Computed values

Compound, Symmetry, Case, Functional, Remark, Result
LaIr5, P6/mmm, in the LaCu5 lattice, r2SCAN, -, ⟨d_NN⟩ 2.596 Å; mean first-shell distance at the Ir site 2.539 Å
Sc2Ge2O7 (scandium pyrogermanate), Fd-3m, "under biaxial strain of +1.6% in the (111) plane, other dimensions fixed", PBEsol, -, ⟨d_NN⟩ 1.952 Å; shortest center-to-vertex distance in the Ge coordination polyhedron 1.886 Å; d_max from Ge to its first coordination shell 1.909 Å
GeMoTe3, -, ultrathin sheet, PBEsol, not the ground state, ⟨d_NN⟩ 2.601 Å; thickness t measured between outermost atomic centres 3.507 Å; a-axis lattice constant 6.850 Å; ⟨d⟩ from the Mo site to its 6 NNs 2.786 Å
ScFe4AlN2, P-6m2, in the ScTi4AlN2 lattice, PBEsol, -, ⟨d_NN⟩ 2.171 Å; ⟨d⟩ from the Fe site to its 3 NNs 1.979 Å